Compound	Space group	Functional	Result
intermetallic NaSrTlSn	F-43m, cubic	r2SCAN	electron density of states mass 0.95 m_e; effective density of conduction states at 300 K 2.3e+19 per cm³; distance to the next conduction band 0.42 eV; hole mass 0.14 m_e; hole density of states mass 1.6 m_e; effective density of valence states at 300 K 5.1e+19 per cm³
Na3Sc2UTe6	C2/m	r2SCAN+rVV10	electron density of states mass 1.5 m_e; effective density of conduction states at 300 K 4.4e+19 per cm³; distance to the next conduction band of its spin 0.11 eV; hole mass 19 m_e; hole density of states mass 10 m_e; effective density of valence states at 300 K 8.5e+20 per cm³